Calculated properties

r²SCAN predicts that the (110) surface of TaPd (P4/mmm) (9.8 Å film) has a specific surface energy of 2.51 J/m^2.
WC predicts that the (110) surface of RhMo<sub>2</sub>V<sub>3</sub> (P4/mmm, No. 123) (4.3 Å thick film) (remark: doubtful: it includes the strain energy of another functional's geometry) has a specific surface energy of 2.73 J/m^2.
r²SCAN gives the (010) surface of CuLaSrSe<sub>3</sub> (P2<sub>1</sub>/m, No. 11) (6.2 Å thick film) an EA of 2.99 eV.
r²SCAN predicts that the (001) surface of AgSnMnTe3 (P21/m) (9.3 Å film) has a mean density of states in a window of roughly ±0.2 eV centred on E<sub>F</sub> of 0.216 states/eV per atom, a near-E<sub>F</sub> spin polarization of 93.60 % and a highest spin magnetic moment among all atomic sites of 4.055 μB.
HISS gives the (010) surface of Rb2NiS2 (Immm) (10.7 Å film) an EA of 3.00 eV.
HSE predicts that the (001) surface of RuMn<sub>5</sub>Nb<sub>6</sub> (Immm, No. 71) (6.5 Å thick film) has a mean density of states in a window of roughly ±0.2 eV centred on E<sub>F</sub> of 0.608 states/eV per atom, a near-E<sub>F</sub> spin polarization of -19.52 % and a highest spin magnetic moment among all atomic sites of 3.622 μB.
LDA gives the (010) surface of Mg<sub>3</sub>Se<sub>2</sub>Te (Cc, No. 9) (6.5 Å thick film) (remark: doubtful: it includes the strain energy of another functional's geometry) a specific surface energy of 0.57 J/m^2.
HSE predicts that a neutral Co vacancy in BaCoTaO5 (C2/c) (32-atom cell) has a calculated largest energy gap near the Fermi level of 2.260 eV, a calculated HOMO-LUMO gap of 2.260 eV, a net spin magnetization integrated over the cell of 15 μB and a highest spin magnetic moment among all atomic sites of 3.209 μB.
GGA-PBEsol predicts that ZnMg<sub>2</sub>CdTe<sub>4</sub> (Pmm2, No. 25) has an electron band mass of 0.12 m_e.
PET-MAD-S 1.6 (machine-learned potential) predicts that neutral Sc<sub>Ru</sub> in Pd<sub>4</sub>RuSc<sub>5</sub> (P4/mmm, No. 123) (40-atom supercell, elemental reference states) has an E<sub>f</sub> of 2.65 eV.
r2SCAN+rVV10 gives Mn<sub>Bi</sub> in Bi<sub>2</sub>Sb<sub>2</sub>SeTe<sub>5</sub> (C2/m, No. 12) (substituted fraction x = 1/6) (remark: doubtful: the moment doesn't fit the electron count, so bands are partly filled on this k-mesh) a net spin magnetization integrated over the cell of 4.222 μB and a highest spin magnetic moment among all atomic sites of 4.345 μB.
GGA-PBEsol gives Mg<sub>Zn</sub> in ZnSiO<sub>3</sub> (Pnc2, No. 30) (substituted fraction x = 1/8) a calculated largest energy gap near the Fermi level of 2.922 eV and a calculated HOMO-LUMO gap of 2.922 eV.
PET-MAD-S 1.6+D3(BJ) (machine-learned potential) predicts that MoWSSe<sub>3</sub> (Pm, No. 6) has a V/N of 20.1 Å³/atom.
HSE06+D3 gives a 2D slab of RhClI<sub>2</sub> (C2/m, No. 12) (1-layer) a VBM depth below vacuum of 6.60 eV.
r²SCAN predicts that Mo substituting for Fe in FeAuZn (P4/nmm) (1 in 8) (remark: doubtful) has a net spin magnetization integrated over the cell of 19 μB.
HISS predicts that the (11-20) surface of In<sub>5</sub>Sr (P6/mmm, No. 191) (10.3 Å thick film) (remark: doubtful) has a mean density of states in a window of roughly ±0.2 eV centred on E<sub>F</sub> of 0.385 states/eV per atom.
LDA gives the (110) surface of L10 IrTa (6.0 Å thick film) a specific surface energy of 3.70 J/m^2.
r2SCAN+rVV10 predicts that a sheet of HfVS2Te2 has a mean density of states in a window of roughly ±0.4 eV centred on E<sub>F</sub> of 0.418 states/eV per atom, a near-E<sub>F</sub> spin polarization of 70.20 % and a highest spin magnetic moment among all atomic sites of 1.534 μB.
GGA-PBEsol gives a 2D slab of PbAt<sub>2</sub> (P6<sub>3</sub>mc, No. 186) (1-layer) an electron band mass of 0.19 m_e.
HSEsol predicts that GaAg<sub>2</sub>PdY<sub>4</sub> (R-3m, No. 166) has a mean density of states in a window of roughly ±0.4 eV centred on E<sub>F</sub> of 0.508 states/eV per atom.
HISS gives the (010) surface of Ba3Pd2Cu2 (C2/m) (8.7 Å film) (remark: doubtful: it includes the strain energy of another functional's geometry) a specific surface energy of 0.62 J/m^2.
GGA-PBEsol gives the (11-20) surface of BiInCsH (P3m1, No. 156) (9.5 Å thick film) an EA of 2.73 eV.
OFR2 gives neutral V<sub>Ir</sub> in IrK<sub>2</sub>O<sub>4</sub> (C2/m, No. 12) (calculated in a cell of 28 atoms) (remark: doubtful: differences from other cells or methods may come from unequal k-meshes, smearings or other settings) a highest spin magnetic moment among all atomic sites of 0.773 μB.
PET-MAD-S 1.6 (machine-learned potential) gives S<sub>P</sub> (site 1 of 3) in NbTa<sub>5</sub>As<sub>3</sub>P<sub>3</sub> (P3m1, No. 156) (substituted fraction x = 1/9) a substitution energy E<sub>sub</sub> of 0.34 eV.